reaction 1/3 Ru3(CO)12(g) + 2 O2(g) → Ru(s) + 4 CO2(g) by rev-vdW-DF2 (remark: this method missed its lab check, putting depositions too far uphill) → electronic reaction energy -9.58 eV, reaction free energy with each gas at 1 bar (200 °C) -10.32 eV, reaction free energy with each gas at 1 bar (300 °C) -10.49 eV, reaction free energy with each gas at 1 bar (400 °C) -10.65 eV
reaction 6 Al(N(CH3)2)3(g) + 1/2 [ScBr3]2(g) → Al3Sc(s) + 3 AlBr(g) + 18 CH3NCH2(g) + 9 H2(g) by rev-vdW-DF2 (remark: this method missed its lab check, putting depositions too far uphill) → electronic reaction energy 30.64 eV, reaction free energy with each gas at 1 bar (200 °C) 10.44 eV, reaction free energy with each gas at 1 bar (300 °C) 6.92 eV, reaction free energy with each gas at 1 bar (400 °C) 3.39 eV
the reaction Mo(PF3)6(g) + 2 SiH3N(CH3)2(g) → MoSi2(s) + 2 HN(CH3)2(g) + 6 PF3(g) + 2 H2(g) by optB88-vdW//rev-vdW-DF2 (remark: this method missed its lab check, putting depositions too far uphill) → electronic reaction energy 2.38 eV, reaction free energy with each gas at 1 bar (200 °C) -2.92 eV, reaction free energy with each gas at 1 bar (300 °C) -3.94 eV, reaction free energy with each gas at 1 bar (400 °C) -4.95 eV
reaction Ir(C2H4)2Cp(g) + 18 H2O(g) → Ir(s) + 9 CO2(g) + 49/2 H2(g) by r2SCAN+rVV10//rev-vdW-DF2 (remark: this method missed its lab check, putting depositions too far uphill) → electronic reaction energy 8.98 eV, reaction free energy with each gas at 1 bar (200 °C) -2.57 eV, reaction free energy with each gas at 1 bar (300 °C) -4.08 eV, reaction free energy with each gas at 1 bar (400 °C) -5.67 eV
reaction Mo(C6H6)2(g) + 4 O3(g) → Mo(s) + C6H6(g) + 6 CO2(g) + 3 H2(g) by RPBE//rev-vdW-DF2 (remark: this method missed its lab check, putting depositions too far uphill) → electronic reaction energy -30.99 eV, reaction free energy with each gas at 1 bar (200 °C) -34.47 eV, reaction free energy with each gas at 1 bar (300 °C) -35.13 eV, reaction free energy with each gas at 1 bar (400 °C) -35.79 eV
reaction W(CO)₆(g) + 2 SiH₄(g) → WSi₂(s) + 6 CO(g) + 4 H₂(g) by optB88-vdW//rev-vdW-DF2 (remark: this method missed its lab check, putting depositions too far uphill) → electronic reaction energy 4.03 eV, reaction free energy with each gas at 1 bar (200 °C) -0.73 eV, reaction free energy with each gas at 1 bar (300 °C) -1.63 eV, reaction free energy with each gas at 1 bar (400 °C) -2.52 eV
reaction Rh(C2H4)2(acac)(g) + 3 NH3(g) → Rh(s) + 2 C2H4(g) + 3 HCN(g) + 2 CO(g) + 13/2 H2(g), acac: acetylacetonate by rev-vdW-DF2 (remark: this method missed its lab check, putting depositions too far uphill) → electronic reaction energy 9.76 eV, reaction free energy with each gas at 1 bar (200 °C) 1.70 eV, reaction free energy with each gas at 1 bar (300 °C) 0.37 eV, reaction free energy with each gas at 1 bar (400 °C) -0.96 eV
reaction Co(acac)2(g) + H2(g) → Co(s) + 2 CH3CCH(g) + C2H4(g) + 2 CO(g) + 2 H2O(g), acac: acetylacetonate by r2SCAN+rVV10//rev-vdW-DF2 (remark: this method missed its lab check, putting depositions too far uphill) → electronic reaction energy 7.00 eV, reaction free energy with each gas at 1 bar (200 °C) 2.62 eV, reaction free energy with each gas at 1 bar (300 °C) 1.77 eV, reaction free energy with each gas at 1 bar (400 °C) 0.93 eV
the reaction Ru(acac)3(g) + SiH4(g) → RuSi(s) + 3 CH3CHO(g) + 3 C2H4(g) + 3 CO(g) + 1/2 H2(g), acac: acetylacetonate by optB88-vdW//rev-vdW-DF2 (remark: this method missed its lab check, putting depositions too far uphill) → electronic reaction energy 4.74 eV, reaction free energy with each gas at 1 bar (200 °C) -1.60 eV, reaction free energy with each gas at 1 bar (300 °C) -2.82 eV, reaction free energy with each gas at 1 bar (400 °C) -4.03 eV
the reaction NiCp2(g) + 1/3 Si3H8(g) → NiSi(s) + 2 CpH(g) + 1/3 H2(g) by optB88-vdW//rev-vdW-DF2 (remark: this method missed its lab check, putting depositions too far uphill) → electronic reaction energy -2.02 eV, reaction free energy with each gas at 1 bar (200 °C) -2.48 eV, reaction free energy with each gas at 1 bar (300 °C) -2.59 eV, reaction free energy with each gas at 1 bar (400 °C) -2.70 eV
reaction Ni(iPr-dad)2(g) + 3 SiH2I2(g) → NiSi2(s) + 2 CH3CN(g) + SiI2(g) + 5 C2H2(g) + 2 HCN(g) + 8 H2(g) + 4 HI(g), iPr-dad: 1,4-diisopropyl-1,4-diazabutadiene by r2SCAN+rVV10//rev-vdW-DF2 (remark: this method missed its lab check, putting depositions too far uphill) → electronic reaction energy 24.47 eV, reaction free energy with each gas at 1 bar (200 °C) 9.35 eV, reaction free energy with each gas at 1 bar (300 °C) 6.74 eV, reaction free energy with each gas at 1 bar (400 °C) 4.09 eV
reaction 58 TiAl(s) + Ti(CH3CH(CH3)O)4(g) → 29 TiAl2(s) + 14 TiH2(s) + 12 TiC(s) + 4 TiO(s) by optB88-vdW//rev-vdW-DF2 (remark: this method missed its lab check, putting depositions too far uphill) → electronic reaction energy -39.82 eV, reaction free energy with each gas at 1 bar (200 °C) -38.10 eV, reaction free energy with each gas at 1 bar (300 °C) -37.23 eV, reaction free energy with each gas at 1 bar (400 °C) -36.41 eV
reaction Ti(N(CH3)2)3Cp(g) + 3 AlH3(N(CH3)3)(g) → Al3Ti(s) + 3 N(CH3)3(g) + 3 CH3NCH2(g) + 3/2 C2H4(g) + 3/2 H2(g) + 2 CH4(g) by optB88-vdW//rev-vdW-DF2 (remark: this method missed its lab check, putting depositions too far uphill) → electronic reaction energy 2.64 eV, reaction free energy with each gas at 1 bar (200 °C) -2.17 eV, reaction free energy with each gas at 1 bar (300 °C) -3.16 eV, reaction free energy with each gas at 1 bar (400 °C) -4.15 eV
reaction Rh(acac)3(g) + Al(CH3CH(CH2)CH3)3(g) → RhAl(s) + 3 CH2CCH2(g) + 6 C2H4(g) + 6 CO(g) + 6 H2(g), acac: acetylacetonate by optB88-vdW//rev-vdW-DF2 (remark: this method missed its lab check, putting depositions too far uphill) → electronic reaction energy 17.76 eV, reaction free energy with each gas at 1 bar (200 °C) 1.65 eV, reaction free energy with each gas at 1 bar (300 °C) -1.20 eV, reaction free energy with each gas at 1 bar (400 °C) -4.04 eV
reaction 2 Ni(Me-amd)2(g) + SiH4(g) → Ni2Si(s) + 4 CH3CHNCH3(g) + 4 HCN(g) + 4 H2(g), Me-amd: N,N'-dimethylacetamidinate by rev-vdW-DF2 (remark: this method missed its lab check, putting depositions too far uphill) → electronic reaction energy 3.97 eV, reaction free energy with each gas at 1 bar (200 °C) -3.22 eV, reaction free energy with each gas at 1 bar (300 °C) -4.50 eV, reaction free energy with each gas at 1 bar (400 °C) -5.78 eV